NaRhS2 [R-3m] was studied in r²SCAN, where its volume equals 21.2 Å³ per atom.
Ca2PbWO6 [C2/m] was studied in r²SCAN, where its hole mass (harmonic mean over directions) equals 0.596 m_e and its highest zone-centre vibration of the computed cell equals 792.2 cm⁻¹.